First-principles data

1. WMoNbSSe$_{5}$ in No. 8: SCAN+rVV10 (remark: doubtful: it includes the strain energy of another functional's geometry) ΔH$_{mix}$ relative to NbMo$_{2}$SSe$_{5}$ (Cm) and NbW$_{2}$SSe$_{5}$ (Cm) -1.264 meV per atom